Calculated properties

With r²SCAN, we obtain for substitutional Cl on the S site (Cl_{S}) in hexagonal KLiS (potassium lithium sulfide) (P6_3/mmc) (substituted fraction x = 1/8) a calculated maximum bandgap in the neighbourhood of the Fermi energy of 2.837 eV and a calculated energy gap between occupied and unoccupied states of 0.000 eV.
Calculations on monoclinic barium titanate (P2_1/m) with HSE06 yield a calculated maximum bandgap in the neighbourhood of the Fermi energy of 5.323 eV and a calculated energy gap between occupied and unoccupied states of 5.323 eV. In experiments on BaTiO3 (P4mm), the band gap is 3.3 eV (n-type).